Crystal & Space group & Case & Method & Remark & Result \\
\hline
gaseous Fe(SiH3)(CO)2 & - & name: dicarbonyl(silyl)iron & ωB97M-V//ωB97X-D3(BJ) & not checked against measurements; a ground state's spin is unsure; spin-contaminated & electron affinity (adiabatic, anion rearranged) 1.89 eV \\
β-Si3N4(0001) with 6.0 NH2 and 6.0 NH per nm² & - & C atom (in a molecule with no bond to the surface; bonded to N and 3 C) of intact adsorbed Ta(NtBu)(NEt2)3, coverage 0.67 per nm² & r2SCAN ΔSCF on r2SCAN+rVV10 geometries & not checked against measurements & core-level C 1s binding-energy shift (relative to C bonded to N and 3 C in gaseous Ta(NtBu)(NEt2)3) -0.74 eV; initial-state part of the C 1s shift (relative to C bonded to N and 3 C in gaseous Ta(NtBu)(NEt2)3) -0.04 eV; final-state (screening) part of the C 1s shift (relative to C bonded to N and 3 C in gaseous Ta(NtBu)(NEt2)3) -0.70 eV \\
germanium & - & F$_{\mathrm{i}}$-Si$_{\mathrm{Ge}}$ associate, at the measured lattice, charge +1, C1 symmetry, local vibrational mode: the highest of 4, shared by the defect's Si and F & DFT-PBEsol & - & harmonic frequency calculated in the 64-atom host supercell with one k-point 603 cm^-1 \\
an uncharged 180° domain wall in a CuInP2S6-type monolayer of CuYP2S6 & - & started between two rows of mobile ions, two walls per 2 cells & r2SCAN+rVV10 & not checked against measurements; the wall may be at a saddle, and functionals differ widely & DW energy E$_{DW}$ (negative if the striped state is preferred) -10.06 meV/Å; maximum polar displacement within a domain as a fraction of the single-domain value 1.06 \\
the reaction IrCl3* → IrCl2* + Cl* on Si-terminated IrSi(011) (axes b < a < c) precovered with 7.6 Si per nm² & - & 1.57 nm² cell & r2SCAN+rVV10//rev-vdW-DF2 & the same calculation in rev-vdW-DF2 missed its lab check on clean surfaces' barriers; no saddle, as the path falls straight to the products & energy of the highest point on the proposed path relative to the gas-phase reactant -6.64 eV \\
ferroelectric LiNbO3 & R3c & Pt on Li's site & DFT-HSE06 & spin-orbit coupling matters here, and is left out; a less sure level; less sure for a partly filled d or f shell; the host's gap is unsure & (4+/3+) thermodynamic transition level above the valence band edge 0.85 eV; (4+/3+) thermodynamic transition level below the conduction band edge 4.28 eV; (3+/+) thermodynamic transition level above the valence band edge 3.32 eV; (3+/+) thermodynamic transition level below the conduction band edge 1.81 eV; (+/−) thermodynamic transition level above the valence band edge 3.56 eV; (+/−) thermodynamic transition level below the conduction band edge 1.57 eV \\
Rh_Mo in MoSi$_2$(10$\bar{1}$1) (hexagonal, Si termination, site depth 1.2 Å) & - & - & RPBE on rescaled rev-vdW-DF2 geometries & the same calculation in rev-vdW-DF2 missed its lab check on pure metals & E$_{sub}$ (Rh replacing Mo, solid Rh and Mo as references) -0.37 eV; E$_{seg}$ (vs. equivalent site 4.6 Å deep, negative when this site is preferred) -0.70 eV \\
inward diffusion of S at the Al-terminated γ-TiAl(110) surface & - & indices of the four-atom cell, 1.5 S atoms/nm², from its most stable site on the surface to that up to 2.15 Å deep & BEEF-vdW on rescaled rev-vdW-DF2 geometries & not checked against measurements; the saddle leads to a state with a displaced host atom & effective barrier for the overall process, ZPE not included 3.11 eV \\